Simulation summary

HSE06 hybrid DFT predicts that Li2NaInCl6 (space group R3, #146) (-2.4% biaxial strain in the (10-10) plane, other dimensions held) has a lowest optical phonon at the zone centre (negative if imaginary) of 89.54 cm⁻¹.
DFT (PBEsol) gives In6N2P3As (space group P3m1, #156) a lowest optical phonon at the zone centre (negative if imaginary) of 27.80 cm⁻¹.
DFT (PBEsol) predicts that LiRh2Sn (space group Fm-3m, #225) has a lowest optical phonon at the zone centre (negative if imaginary) of 182.6 cm⁻¹.
SevenNet-0 (machine-learned potential) predicts that AgZn2AlO4 (space group I-42m, #121) has a lowest optical phonon at the zone centre (negative if imaginary) of 67.79 cm⁻¹.
r2SCAN meta-GGA gives magnesium pyrovanadate (space group C2/m, #12) (-1% biaxial strain in the (100) plane) a lowest optical phonon at the zone centre (negative if imaginary) of 61.73 cm⁻¹, a mean electronic relative permittivity of 4.035 and a long-wavelength refractive index (mean over directions) of 2.009.
DFT (PBEsol) gives TiMo2Pt (space group P42/mmc, #131) a lowest optical phonon at the zone centre (negative if imaginary) of 55.73 cm⁻¹.
DFT (PBEsol) gives delafossite CuGaO2 (space group R-3m) (+1% biaxial strain in the (10-10) plane, other dimensions held) a lowest optical phonon at the zone centre (negative if imaginary) of 130.4 cm⁻¹.
DFT (PBEsol) predicts that LiAgF2 (space group R-3m, #166) has a lowest optical phonon at the zone centre (negative if imaginary) of 89.52 cm⁻¹.
PET-OMat-S (machine-learned potential) predicts that wurtzite-derived Zn3MoN4 has a lowest optical phonon at the zone centre (negative if imaginary) of 99.95 cm⁻¹.
DFT (PBEsol) gives HfAlSe (space group P4/nmm, #129) a lowest optical phonon at the zone centre (negative if imaginary) of 81.96 cm⁻¹.
DFT (PBEsol) predicts that Rb2Ag2SeTe (space group P-6m2, #187) has a lowest optical phonon at the zone centre (negative if imaginary) of 38.85 cm⁻¹.
DFT (PBEsol) gives ZrTiVN3 (space group Imm2) a lowest optical phonon at the zone centre (negative if imaginary) of 105.6 cm⁻¹.